Computed values

- orthorhombic AsIn4P3 (space group Amm2, orthorhombic), uniaxial [001] strain of +2%: DFT-PBEsol volume 26.2 Å3/atom
- MgGeO2 (space group P4mm): DFT (LDA) ΔHf -1.99 eV atom⁻¹
- hexagonal lithium nitride (space group P6/mmm, hexagonal): DFT-PBE (remark: doubtful) lowest zone-centre optic mode frequency (negative when imaginary) -85.35 cm-1, average ε∞ 5.924, directionally averaged long-wavelength refractive index 2.434 [measured: refractive index 2.12 (at 589 nm, only one index listed)]
- orthorhombic Ga2In2SeTe3 (space group Fmm2, orthorhombic), under biaxial strain of +2.4% in the (001) plane: DFT-PBE maximum first-shell bond length around gallium 2.699 Å